Computed values

amorphous Al₀.₇₆Hf₀.₂₄O₁.₆₂ by r²SCAN+rVV10 (remark: a learned potential made the glass) => Cahill-Pohl minimum thermal conductivity at 300 K 1.2 W/(m K), Cahill-Pohl minimum thermal conductivity at high temperature 1.5 W/(m K), longitudinal speed of sound 6.44 km/s, transverse speed of sound 3.48 km/s
amorphous Ti₀.₇Si₀.₁₅Ge₀.₀₉La₀.₀₆O₁.₉₇ by r²SCAN+rVV10 (remark: a learned potential made the glass) => Cahill-Pohl minimum thermal conductivity at 300 K 1.1 W/(m K), Cahill-Pohl minimum thermal conductivity at high temperature 1.2 W/(m K), longitudinal speed of sound 5.66 km/s, transverse speed of sound 3.00 km/s
amorphous Ta₀.₇₁Y₀.₂₉O₂.₂₁ by r²SCAN+rVV10 (remark: a learned potential made the glass) => Cahill-Pohl minimum thermal conductivity at 300 K 0.78 W/(m K), Cahill-Pohl minimum thermal conductivity at high temperature 0.85 W/(m K), longitudinal speed of sound 4.13 km/s, transverse speed of sound 2.31 km/s
amorphous As₀.₁₄Te₀.₂₇Se₀.₅₉ by r²SCAN+rVV10 (remark: a learned potential made the glass; its conductivities tend to be high) => Cahill-Pohl minimum thermal conductivity at 300 K 0.24 W/(m K), Cahill-Pohl minimum thermal conductivity at high temperature 0.24 W/(m K), longitudinal speed of sound 2.08 km/s, transverse speed of sound 1.10 km/s
amorphous In₀.₁Se₀.₁₉S₀.₇₁ by r²SCAN+rVV10 (remark: a learned potential made the glass; its conductivities tend to be high) => Cahill-Pohl minimum thermal conductivity at 300 K 0.30 W/(m K), Cahill-Pohl minimum thermal conductivity at high temperature 0.30 W/(m K), longitudinal speed of sound 2.42 km/s, transverse speed of sound 1.29 km/s
amorphous In₀.₅Hf₀.₂₆Zr₀.₂₄O₁.₇₅ by r²SCAN+rVV10 (remark: a learned potential made the glass) => Cahill-Pohl minimum thermal conductivity at 300 K 0.90 W/(m K), Cahill-Pohl minimum thermal conductivity at high temperature 1.0 W/(m K), longitudinal speed of sound 4.87 km/s, transverse speed of sound 2.50 km/s
amorphous As6Se87Te7 by r²SCAN+rVV10 (remark: a learned potential made the glass; its conductivities tend to be high) => Cahill-Pohl minimum thermal conductivity at 300 K 0.23 W/(m K), Cahill-Pohl minimum thermal conductivity at high temperature 0.23 W/(m K), longitudinal speed of sound 1.97 km/s, transverse speed of sound 1.06 km/s
amorphous Si₀.₆₇C₀.₃₃ (ρ = 2.352 g/cm³) by r²SCAN+rVV10 (remark: a learned potential made the glass) => Cahill-Pohl minimum thermal conductivity at 300 K 1.2 W/(m K), Cahill-Pohl minimum thermal conductivity at high temperature 1.6 W/(m K), longitudinal speed of sound 8.04 km/s, transverse speed of sound 5.12 km/s
amorphous Ge₀.₀₅Sb₀.₃₂Se₀.₆₃ by r²SCAN+rVV10 (remark: a learned potential made the glass; its conductivities tend to be high) => Cahill-Pohl minimum thermal conductivity at 300 K 0.27 W/(m K), Cahill-Pohl minimum thermal conductivity at high temperature 0.27 W/(m K), longitudinal speed of sound 2.30 km/s, transverse speed of sound 1.23 km/s
amorphous SiAlOxNy (Si:Al = 58:42, O:N = 82:18) by r²SCAN+rVV10 (remark: a learned potential made the glass) => Cahill-Pohl minimum thermal conductivity at 300 K 1.3 W/(m K), Cahill-Pohl minimum thermal conductivity at high temperature 1.7 W/(m K), longitudinal speed of sound 7.40 km/s, transverse speed of sound 4.35 km/s
amorphous Ta₀.₅₄Pb₀.₂₅Zr₀.₂₁O₂.₀₂ by r²SCAN+rVV10 (remark: a learned potential made the glass) => Cahill-Pohl minimum thermal conductivity at 300 K 0.66 W/(m K), Cahill-Pohl minimum thermal conductivity at high temperature 0.70 W/(m K), longitudinal speed of sound 3.61 km/s, transverse speed of sound 1.98 km/s
amorphous SiSrAlOxNy (Si:Sr:Al = 70:24:6, O:N = 32:68) by r²SCAN+rVV10 (remark: a learned potential made the glass) => Cahill-Pohl minimum thermal conductivity at 300 K 1.2 W/(m K), Cahill-Pohl minimum thermal conductivity at high temperature 1.5 W/(m K), longitudinal speed of sound 6.87 km/s, transverse speed of sound 3.98 km/s
amorphous Si₀.₅₂La₀.₂₅Zr₀.₂₃O₁.₈₇₅ by r²SCAN+rVV10 (remark: a learned potential made the glass) => Cahill-Pohl minimum thermal conductivity at 300 K 0.91 W/(m K), Cahill-Pohl minimum thermal conductivity at high temperature 1.0 W/(m K), longitudinal speed of sound 5.07 km/s, transverse speed of sound 2.73 km/s
amorphous Si72Ca17Mg11 oxynitride with 59% N by r²SCAN+rVV10 (remark: a learned potential made the glass) => Cahill-Pohl minimum thermal conductivity at 300 K 1.3 W/(m K), Cahill-Pohl minimum thermal conductivity at high temperature 1.7 W/(m K), longitudinal speed of sound 7.79 km/s, transverse speed of sound 4.40 km/s
amorphous O₀.₆₂₅Al₀.₂₅Si₀.₁₂₅ by r²SCAN+rVV10 (remark: a learned potential made the glass) => Cahill-Pohl minimum thermal conductivity at 300 K 1.3 W/(m K), Cahill-Pohl minimum thermal conductivity at high temperature 1.7 W/(m K), longitudinal speed of sound 7.27 km/s, transverse speed of sound 4.14 km/s
amorphous In₀.₆₈Ga₀.₃₂O₁.₅ by r²SCAN+rVV10 (remark: a learned potential made the glass) => Cahill-Pohl minimum thermal conductivity at 300 K 0.89 W/(m K), Cahill-Pohl minimum thermal conductivity at high temperature 0.99 W/(m K), longitudinal speed of sound 4.89 km/s, transverse speed of sound 2.48 km/s
amorphous C-Si (30 at.% Si, balance C, ρ = 2.154 g/cm³) by r²SCAN+rVV10 (remark: a learned potential made the glass) => Cahill-Pohl minimum thermal conductivity at 300 K 1.4 W/(m K), Cahill-Pohl minimum thermal conductivity at high temperature 2.1 W/(m K), longitudinal speed of sound 9.44 km/s, transverse speed of sound 5.56 km/s
amorphous La₀.₉Zr₀.₁O₁.₅₅ by r²SCAN+rVV10 (remark: a learned potential made the glass) => Cahill-Pohl minimum thermal conductivity at 300 K 0.67 W/(m K), Cahill-Pohl minimum thermal conductivity at high temperature 0.72 W/(m K), longitudinal speed of sound 4.28 km/s, transverse speed of sound 2.14 km/s
amorphous Hf77Al23 oxide by r²SCAN+rVV10 (remark: a learned potential made the glass) => Cahill-Pohl minimum thermal conductivity at 300 K 0.97 W/(m K), Cahill-Pohl minimum thermal conductivity at high temperature 1.1 W/(m K), longitudinal speed of sound 4.91 km/s, transverse speed of sound 2.66 km/s
amorphous Ge₀.₄₄Si₀.₂₆Se₀.₃ by r²SCAN+rVV10 (remark: a learned potential made the glass; its conductivities tend to be high) => Cahill-Pohl minimum thermal conductivity at 300 K 0.56 W/(m K), Cahill-Pohl minimum thermal conductivity at high temperature 0.59 W/(m K), longitudinal speed of sound 4.09 km/s, transverse speed of sound 2.38 km/s
amorphous Ge₀.₃₄Te₀.₄₅Se₀.₂₁ by r²SCAN+rVV10 (remark: a learned potential made the glass; its conductivities tend to be high) => Cahill-Pohl minimum thermal conductivity at 300 K 0.27 W/(m K), Cahill-Pohl minimum thermal conductivity at high temperature 0.27 W/(m K), longitudinal speed of sound 2.34 km/s, transverse speed of sound 1.27 km/s
amorphous Hf₀.₅₂Zr₀.₃₉La₀.₀₉O₁.₉₅₅ by r²SCAN+rVV10 (remark: a learned potential made the glass) => Cahill-Pohl minimum thermal conductivity at 300 K 0.93 W/(m K), Cahill-Pohl minimum thermal conductivity at high temperature 1.0 W/(m K), longitudinal speed of sound 4.99 km/s, transverse speed of sound 2.60 km/s
amorphous Pb₀.₅Ba₀.₃₅Bi₀.₁₅O₁.₀₇₅ by r²SCAN+rVV10 (remark: a learned potential made the glass) => Cahill-Pohl minimum thermal conductivity at 300 K 0.34 W/(m K), Cahill-Pohl minimum thermal conductivity at high temperature 0.34 W/(m K), longitudinal speed of sound 2.38 km/s, transverse speed of sound 1.25 km/s
amorphous SiMgLaOxNy (Si:Mg:La = 74:18:8, O:N = 73:27) by r²SCAN+rVV10 (remark: a learned potential made the glass) => Cahill-Pohl minimum thermal conductivity at 300 K 1.2 W/(m K), Cahill-Pohl minimum thermal conductivity at high temperature 1.5 W/(m K), longitudinal speed of sound 6.82 km/s, transverse speed of sound 3.86 km/s
amorphous Sn₀.₆₈Zn₀.₂₃Hf₀.₀₉O₁.₇₇ by r²SCAN+rVV10 (remark: a learned potential made the glass) => Cahill-Pohl minimum thermal conductivity at 300 K 0.95 W/(m K), Cahill-Pohl minimum thermal conductivity at high temperature 1.1 W/(m K), longitudinal speed of sound 5.12 km/s, transverse speed of sound 2.67 km/s
amorphous S₀.₅As₀.₄Se₀.₁ by r²SCAN+rVV10 (remark: a learned potential made the glass; its conductivities tend to be high) => Cahill-Pohl minimum thermal conductivity at 300 K 0.31 W/(m K), Cahill-Pohl minimum thermal conductivity at high temperature 0.32 W/(m K), longitudinal speed of sound 2.49 km/s, transverse speed of sound 1.33 km/s
amorphous As₀.₂₆Te₀.₄Se₀.₃₄ by r²SCAN+rVV10 (remark: a learned potential made the glass; its conductivities tend to be high) => Cahill-Pohl minimum thermal conductivity at 300 K 0.24 W/(m K), Cahill-Pohl minimum thermal conductivity at high temperature 0.24 W/(m K), longitudinal speed of sound 2.14 km/s, transverse speed of sound 1.13 km/s
amorphous Ge₀.₂₃Sb₀.₃₁P₀.₀₇Se₀.₃₉ by r²SCAN+rVV10 (remark: a learned potential made the glass; its conductivities tend to be high) => Cahill-Pohl minimum thermal conductivity at 300 K 0.34 W/(m K), Cahill-Pohl minimum thermal conductivity at high temperature 0.34 W/(m K), longitudinal speed of sound 2.71 km/s, transverse speed of sound 1.49 km/s
amorphous Bi₀.₄₆Ga₀.₄Te₀.₁₄O₁.₅₇ by r²SCAN+rVV10 (remark: a learned potential made the glass) => Cahill-Pohl minimum thermal conductivity at 300 K 0.56 W/(m K), Cahill-Pohl minimum thermal conductivity at high temperature 0.58 W/(m K), longitudinal speed of sound 3.14 km/s, transverse speed of sound 1.72 km/s
amorphous Ge29S71 by r²SCAN+rVV10 (remark: a learned potential made the glass; its conductivities tend to be high) => Cahill-Pohl minimum thermal conductivity at 300 K 0.30 W/(m K), Cahill-Pohl minimum thermal conductivity at high temperature 0.31 W/(m K), longitudinal speed of sound 2.48 km/s, transverse speed of sound 1.37 km/s
amorphous Si–C–H (13 at.% Si, 61 at.% C and 26 at.% H, ρ = 2.072 g/cm³) by r²SCAN+rVV10 (remark: a learned potential made the glass) => Cahill-Pohl minimum thermal conductivity at 300 K 1.7 W/(m K), Cahill-Pohl minimum thermal conductivity at high temperature 2.6 W/(m K), longitudinal speed of sound 9.35 km/s, transverse speed of sound 5.31 km/s
amorphous Al₀.₇₄Sr₀.₂₆O₁.₃₇ by r²SCAN+rVV10 (remark: a learned potential made the glass) => Cahill-Pohl minimum thermal conductivity at 300 K 1.1 W/(m K), Cahill-Pohl minimum thermal conductivity at high temperature 1.3 W/(m K), longitudinal speed of sound 6.19 km/s, transverse speed of sound 3.31 km/s